Computed values

RbV4O8 (space group C2/m, no. 12) / r²SCAN+U / bulk modulus: 154 GPa
SrAl2Se4 (space group Cccm) / G0W0 with spin-orbit coupling / calculated energy gap: 4.70 eV
Sr2Nb5O9 (space group P4/mmm, no. 123) / r2SCAN meta-GGA / heat of formation: -2.80 eV per atom
Ta2NbRe (210) surface (space group Fm-3m, no. 225) / r2SCAN meta-GGA / work function: 4.07 eV